crystal & space group & case & theory & remark & result \\
\hline
single Sb atom on suspended single-layer 1T-TiS2 with one V_S in the top face & - & adatom arriving from the upper side, at its relaxed position & r2SCAN+rVV10 & this method missed its lab check & h above the central plane of the sheet 2.26 Å \\
HfZrO4 & Pc & vacancy of O next to a vacancy of O, polar orthorhombic phase, Hf and Zr in alternate (001) planes, charge +1, spin 1/2, on the O site with 1 Hf and 2 Zr at a mean 2.11 Å and the O site with 2 Hf and 2 Zr at a mean 2.19 Å, about C1 symmetry, nucleus: O with 2 Zr at 2.11 to 2.24 Å and 2 Hf at 2.20 to 2.24 Å, 4.54 Å from the atom with the most spin & HSE06 & - & ¹⁷O isotropic hyperfine coupling constant -8.79 MHz; axial component of the ¹⁷O hyperfine tensor, (A∥ − A_iso)/2 -3.79 MHz; ¹⁷O quadrupolar coupling constant C_Q -0.67 MHz; quadrupole asymmetry parameter 0.22; Voronoi spin population of the atom 0.055 electrons; site-projected net spin of s character (PAW sphere) 0.001 electrons \\
W & Im-3m, #229 & freestanding 0.22 nm (110) film, 1-atomic-layer slab, [1-1-1] transport direction, 300 K & PBEsol + non-self-consistent spin-orbit coupling on rescaled r2SCAN geometries & not checked against measurements & ballistic Landauer conductance per unit width at μ − E_F = -0.2 eV 8.50 G₀/nm; ballistic Landauer conductance per unit width at μ − E_F = -0.1 eV 8.37 G₀/nm; ballistic Landauer conductance per unit width at μ − E_F = +0.1 eV 8.49 G₀/nm; ballistic Landauer conductance per unit width at μ − E_F = +0.2 eV 8.75 G₀/nm \\
reaction Ni(iPr-amd)* + H* → Ni* + HiPr-amd* on Al/Ni-terminated NiAl(110) & - & HiPr-amd: N,N'-diisopropylacetamidine, iPr-amd: N,N'-diisopropylacetamidinate & harmonic transition-state theory on rev-vdW-DF2 & this method missed its lab check on barriers; the saddle is only one stage's, and another may be higher; a much lower path may exist; DFT didn't follow the whole path & base-10 logarithm of the per-site forward rate constant in s⁻¹ at 200 °C and unit coverages -1.8; base-10 logarithm of the per-site forward rate constant in s⁻¹ at 300 °C and unit coverages 0.8; base-10 logarithm of the per-site forward rate constant in s⁻¹ at 400 °C and unit coverages 2.7; common logarithm of the rate constant of the back reaction in s⁻¹ per site, at 300 °C and unit coverages 5.6 \\